{"formula": "Fr2CuVS4", "sg": "Fddd", "xc": "r2SCAN+rVV10", "zz component of the Fr electric-field-gradient tensor in its principal axis system [×10²¹ V/m²]": -13.1, "ηQ(Fr)": 0.66, "zz component of the Cu electric-field-gradient tensor in its principal axis system [×10²¹ V/m²]": -1.43, "ηQ(Cu)": 0.00, "abs(CQ) for Cu [MHz]": 7.61, "highest pure quadrupole resonance frequency of copper [MHz]": 3.81}
{"formula": "BaSrCaWO6", "sg": "F-43m", "xc": "r2SCAN meta-GGA", "CBM effective mass [m₀]": 0.90}
{"formula": "BaCaGaGeN", "sg": "P2_1/m", "xc": "r2SCAN meta-GGA", "Ge 4s orbital occupancy per atom": 1.5, "band center ε_4s − EF of occupied Ge states [eV]": -8.08, "Ge 4p orbital occupancy per atom": 3.6, "band center ε_4p − EF of occupied Ge states [eV]": -1.87, "N 2p orbital occupancy per atom": 4.5, "band center ε_2p − EF of occupied N states [eV]": -2.61}
{"formula": "monocalcium phosphate", "sg": "P-1", "measured": "density = 2.546 g/cm³ (triclinic, 289 K)", "xc": "r2SCAN meta-GGA", "ΔE_hull [meV atom⁻¹]": 63, "cohesive energy Ec [eV atom⁻¹]": 4.74, "ρ [g/cm³]": 2.39}
{"formula": "Li2CdFeCl6", "sg": "P1", "xc": "r2SCAN+U shifted to the HSE06 gap", "refractive index n (λ → ∞)": 1.83, "optical permittivity ε_opt": 3.34, "n at 589 nm": 1.86, "optical birefringence (λ → ∞)": 0.011, "birefringence (λ = 589 nm)": 0.013, "Abbe number": 34}
{"formula": "RbKCuBr4", "sg": "P2_1/m", "xc": "r2SCAN+U+rVV10", "theoretical band-gap energy [eV]": 0.7}
{"formula": "Ba2CePuO6", "sg": "P21/c", "xc": "r2SCAN meta-GGA", "net magnetization [μ_B/atom]": 0.4}
{"formula": "La6Ge2PSe3", "sg": "C2/m", "xc": "r2SCAN+rVV10", "reflectance dip wavelength [nm]": 600, "dip reflectance [%]": 27}